First-principles data

Task: estimate the r²SCAN with HSE06 band edges result for As on Ge's site in Ag2GeO3 in P212121 (in equilibrium with the phases into which the crystal would decompose).
Answer: defect formation energy at mid-gap 0.50 eV